We ran transition-state theory on HSE06-D3(BJ)//r²SCAN+rVV10 on the reaction O-H* + Hf(NEtMe)4 → O-Hf(NEtMe)3* + HNEtMe (Hf(NEtMe)4 = tetrakis(ethylmethylamido)hafnium) at a full inhibitor layer of (dimethylamino)trimethylsilane (bound by SiMe3(NMe2) + H* → SiC3H9* + C2H7N; 2.5 per nm²), less one molecule per cell, on a-HfO₂ (6.7 OH/nm²) (1.19 nm² cell, gas at 10 Pa) (remark: not checked against measurements; from a constrained structure, not a true saddle; one patch of a glass that a learned potential made; the top may be a constrained point on the way into the layer; with estimated vibrations) and found that its log10 of the reverse rate constant in s⁻¹ (250 °C) is 3.2.
We ran transition-state theory on rev-vdW-DF2//r²SCAN+rVV10 on the reaction [C4H9S]* + CCTBA → [C4H9S]Co2(CO)5(C6H10)* + CO (CCTBA = dicobalt hexacarbonyl tert-butylacetylene) at a full inhibitor layer of butanethiol (bound by BuSH → C4H9S* + ½ H2; 5.6 per nm²) on clean TiN(100) (1.78 nm² cell, gas at 10 Pa) (remark: not checked against measurements; from a constrained structure, not a true saddle; the reference layer relaxed to a lower form; with estimated vibrations) and found that its log10 of the reaction probability per collision (250 °C) is -65.7.